Computed values

crystal	symmetry	case	functional	remark	result
Si3C2Ge	P3m1	-	DFT (r2SCAN)	-	density of electronic states g(E) within roughly 0.2 eV on either side of the Fermi level 0.188 states/eV per atom
Zr$_3$NbSi$_2$Ge$_2$	#6	-	LAK	-	density of electronic states g(E) within roughly 0.2 eV on either side of the Fermi level 0.409 states/eV per atom
HfTiVN3	P3m1	on the lattice of HfTiNbN3	DFT-PBE	-	density of electronic states g(E) within roughly 0.2 eV on either side of the Fermi level 0.506 states/eV per atom
Al$_3$Ru$_2$	#194	-	LAK	-	density of electronic states g(E) within roughly 0.2 eV on either side of the Fermi level 0.451 states/eV per atom
GaV$_6$Ge	#200	-	DFT-PBE	-	density of electronic states g(E) within roughly 0.2 eV on either side of the Fermi level 1.550 states/eV per atom; spin polarisation in the vicinity of the Fermi level -14.24 %; largest single-site spin moment (m$_{max}$) 0.224 μB
Se	#221	-	r2SCAN+D3(BJ)	-	density of electronic states g(E) within roughly 0.2 eV on either side of the Fermi level 0.466 states/eV per atom; Fermi velocity averaged over the Fermi surface 16.56 10⁵ m/s; energy per atom referenced to the P3221 structure 218.6 meV atom⁻¹
NbAs	Fm-3m	-	DFT-PBEsol	-	density of electronic states g(E) within roughly 0.2 eV on either side of the Fermi level 0.861 states/eV per atom; Fermi velocity averaged over the Fermi surface 5.466 10⁵ m/s
InNi$_6$As	#123	+2.4% equibiaxial strain in (100), other strain components zero	DFT-PBEsol	doubtful	density of electronic states g(E) within roughly 0.2 eV on either side of the Fermi level 0.631 states/eV per atom
Mn$_2$NF	#166	-	DFT-PBEsol	not the ground state	density of electronic states g(E) within roughly 0.2 eV on either side of the Fermi level 0.538 states/eV per atom; Fermi velocity averaged over the Fermi surface 2.786 10⁵ m/s; spin polarisation in the vicinity of the Fermi level 1.94 %; largest single-site spin moment (m$_{max}$) 2.778 μB
CrCoGe$_2$	#4	-3% axial strain along [001] at fixed cross-section	vdW-DF2	-	density of electronic states g(E) within roughly 0.2 eV on either side of the Fermi level 0.700 states/eV per atom; spin polarisation in the vicinity of the Fermi level -12.50 %; largest single-site spin moment (m$_{max}$) 0.865 μB
PtRh	#166	-0.8% equibiaxial strain in (0001)	DFT (LDA)	-	density of electronic states g(E) within roughly 0.2 eV on either side of the Fermi level 1.657 states/eV per atom; Fermi velocity averaged over the Fermi surface 4.364 10⁵ m/s
NaCl-type SnAs	-	-	DFT-PBEsol	-	density of electronic states g(E) within roughly 0.2 eV on either side of the Fermi level 0.320 states/eV per atom; Fermi velocity averaged over the Fermi surface 14.83 10⁵ m/s